DFT results

When Co diffusion via vacancies in RuTi (Pm3̄m) (on Ru's site, paired with a vacancy of Ru) is calculated with optB86b-vdW on r²SCAN geometries (remark: not checked against measurements; an upper bound; activation energies built on it missed their lab check), the migration energy for three-dimensional diffusion is 4.06 eV and the highest saddle-point energy for solute jumps, relative to the most stable solute–vacancy pair is 3.11 eV.
When an F atom (bonded to C; one of 2 alike) of intact adsorbed CF2 on bare (110) face of RuAl (coverage 1.00 per nm²) is calculated with RPBE ΔSCF on r²SCAN+rVV10 geometries (remark: its lab check passed, but had no case like this; at best metastable, as a reacted form is lower), the binding energy of the F 1s photoemission line (zero at the Fermi level, calibrated using one measured line) is 685.27 eV.
When a Ga atom (bonded to 4 O; 2.70 Å from the defect) at an O vacancy holding one H (charge +1; as H on metal; the missing O was bonded to 2 Ga and 1 Zn; nearest metals Ga at 1.8 Å, Zn at 2.0 Å, Ga at 2.7 Å, Zn at 3.1 Å and Zn at 3.6 Å) in low-density amorphous structure of InGaZnO₄ at 5.24 grams per cubic centimetre is calculated with r²SCAN (remark: such values missed their lab check; a learned potential made the glass), the ⁷¹Ga quadrupole coupling constant (C_Q) is 31.1 MHz and the η_Q is 0.82.
When gaseous SiClBr (name: bromochlorosilylene) is calculated with ωB97X-D3(BJ), the interatomic distance d(Si-Cl) is 2.068 angstrom, the interatomic distance d(Si-Br) is 2.236 angstrom and the angle Br-Si-Cl is 101 deg.
We ran PBEsol on the band of the Si-Si stretch of SiH2 bonded to two Si (mixed with the motion of the slab's own bonds; Si-Si stretch of SiH2 bonded to Si; one mode per cell) at the reacting site after the step Si2H6(g) → Si2H5* + H* (at the two atoms of one dimer (bare Si and bare Si)) on pristine Si(001)(2×1) (2.4 nm² cell) (remark: the product may have lower forms) and found that its harmonic frequency is 447 cm⁻¹.
We ran B3LYP-D4/C-PCM on the aqueous cleavage of the Si-Ge bond of Si(OH)3-GeH3 (a cluster model of SiGe) by F⁻ (3 further explicit waters, etchant at 1 mol/L, associative path) (remark: this method missed its lab check; ωB97M-V's barriers for Ge and SiGe are far above those from measured etch rates) and found that its rise in G at 25 °C evaluated between the same two points as the ωB97M-V barrier is 49.3 kJ/mol.
When interstitial H in amorphous In-Ga-Zn oxide (In:Ga:Zn = 2:3:1) (mean over samples) is calculated with HSE06 + transition-state theory with r²SCAN prefactors (remark: a learned potential made the glass; the activation energy is too high, to judge by measurements), the diffusion activation energy of the defect (charge state +1, 100–400 °C) is 1.32 eV.
We ran harmonic transition-state theory on rev-vdW-DF2 on the reaction Si(CH3)2(OC(CF3)(CHC(CF3)(O)))* → hfac* + Si(CH3)2* on Ru(0001) (hfac: hexafluoroacetylacetonate) (remark: this method missed its lab check on barriers) and found that its log10(k_1/s⁻¹), forward step, T = 200 °C is 8.9, its log10(k_1/s⁻¹), forward step, T = 300 °C is 9.7, its log10(k_1/s⁻¹), forward step, T = 400 °C is 10.2 and its 300 °C reverse rate constant per site at unit coverages, log10(k/s⁻¹) is 9.3.